DFT results

crystal	system	method	remark	result
the reaction NO* → N* + O* on Ir(100)	-	RPBE//rev-vdW-DF2	not checked against measurements	reaction energy with each species adsorbed separately -0.39 eV
elementary step CH3CH2OH* ⟶ CH3CH2O* + H* on a Ru(0001) surface precovered with hexafluoroacetylacetonate at 1.3 nm⁻²	1.59 nm² cell, hfac: hexafluoroacetylacetonate	rev-vdW-DF2	not checked against measurements	reaction energy with each species adsorbed separately -0.46 eV
the reaction N2O* → NO* + N* on Rh(111) precovered with 1.9 (Cp) per nm²	1.57 nm² cell	RPBE//rev-vdW-DF2	not checked against measurements	reaction energy with each species adsorbed separately -1.62 eV
a-SiO2 (4.1 OH/nm²)	reaction O-H* + O-SnMe3* → (O)2SnMe2* + CH4 (later ligand exchange; following O-H* + SnMe4 → O-SnMe3* + CH4; the grafted Sn is bonded to one O of the surface), simulation box cross-sectional area: 1.45 nm2	rev-vdW-DF2//r2SCAN+rVV10	not checked against measurements; one patch of a glass that a learned potential made	ΔE (reaction, separated products, best site found) -0.33 eV
unpassivated, adsorbate-free Ge(001) surface, 2×1	reaction Pb (adatom) + Ge (top layer) → Pb (top layer) + Ge (adatom) (an adatom's exchange into the top layer), slab model with a 2.56 nm² lateral cell	HSE06-D3(BJ)//r2SCAN+rVV10	not checked against measurements	reaction energy 0.23 eV
SiI(ads) → I(ads) + Si(ads) on Si-terminated HfSi(210) in the b < c < a axis setting	-	r2SCAN+rVV10//rev-vdW-DF2	not checked against measurements	reaction energy with each species adsorbed separately -0.46 eV
the reaction MoBr* → Mo* + Br* on Mo/Si-terminated tetragonal MoSi2(110)	-	rev-vdW-DF2	this method puts whole depositions too far uphill	reaction energy with each species adsorbed separately 0.62 eV
the reaction CHCHCCCH* → C2H2* + CHCC* on Co/Si-terminated CoSi2(110)	-	RPBE//rev-vdW-DF2	not checked against measurements; the surface itself rearranges	reaction energy with each species adsorbed separately 0.23 eV
the reaction CHCHCHCHCCHCH* → CHCHCCHCCHCH* + H* on Al/Cu-terminated η2-CuAl(001) (axes b < c < a)	-	r2SCAN+rVV10//rev-vdW-DF2	not checked against measurements	reaction energy with each species adsorbed separately 0.04 eV
the reaction CH3CCHC(CH3)O* → CH3CCHCCH3* + O* on Al-terminated Ni2Al3(10-11)	-	RPBE//rev-vdW-DF2	not checked against measurements	reaction energy with each species adsorbed separately -1.37 eV
amorphous TiO2	reaction Ti-O + HBr → Ti-Br + H-O of one molecule with one Ti-O bond, mean over 2 typical bonds	rev-vdW-DF2 on r2SCAN+rVV10 geometries	the same calculation in r2SCAN+rVV10 missed its lab check on reaction energies; a learned potential made the glass; the search is unsure in glasses with a metal; many such bonds gave no path; at some sites the attacked bond doesn't fully break	ΔE_r with respect to the isolated gas molecule and the empty glass host (exothermic if < 0) 1.82 eV
H-covered Ge(111)	reaction H* + H* → H2(g) (recombinative desorption) at two neighbouring top atoms (Ge-H and Sn-H), 1.25 nm² cell	RPBE//r2SCAN+rVV10	not checked against measurements	reaction energy including product desorption 0.63 eV; reaction energy with products still adsorbed 0.67 eV; energy of desorption of the gaseous product -0.04 eV
Al3Ta(110) surface reaction AlH(CH3)2* → Al(CH3)2* + H* (Al-terminated slab, 17.2 at./nm² of preadsorbed Al)	slab area 1.4 × 10⁻¹⁴ cm² per cell	RPBE//rev-vdW-DF2	this method puts whole depositions too far uphill	reaction energy with each species adsorbed separately 0.14 eV
the reaction CHOH* → CH* + OH* on Al-terminated NiAl(100)	-	r2SCAN+rVV10//rev-vdW-DF2	not checked against measurements	reaction energy with each species adsorbed separately -2.22 eV
Ge(111) whose top-layer Ge atoms each carry one F	etch step (*Ge)2GeF2 + F(g) → (*Ge)GeF3 + *Ge• (F• breaking the Ge-Ge back bond; once the site has reacted with 1 F2), periodic surface cell, 1.25 nm² in area	rev-vdW-DF2//r2SCAN+rVV10	not checked against measurements; an adsorbed atom starts beneath the surface; its electronic state is in doubt	reaction energy referenced to the separated reactants -3.45 eV
amorphous HfSiO4	reaction Si-O + H2S → Si-SH + H-O of one molecule with one Si-O bond, at one 1.6 Å bond picked for a low transition state, with the attacked Si bonded to 4 O, and the leaving O to 2 Si at an angle of 130° to the bond	r2SCAN+rVV10	this method missed its lab check on reaction energies; a learned potential made the glass; the search is unsure in glasses with a metal; the molecule splits at another bond first; the attacked bond doesn't fully break	ΔE_r with respect to the isolated gas molecule and the empty glass host (exothermic if < 0) -0.25 eV